Formula  Method  ES − ET [eV]
+1 charge state of ClV in 3C-SiC strained by (0, 0, +1)% with an isotopic composition of 6.48% carbon-13 and 0.5% silicon-29  r2SCAN with broken-symmetry determinants  0.18